First-principles data

Task: estimate the HSE result for a (100)-oriented surface of GaCd2AgO4 (space group I-42m) (d_slab = 12.8 Å).
Answer: calculated electronic band gap 1.32 eV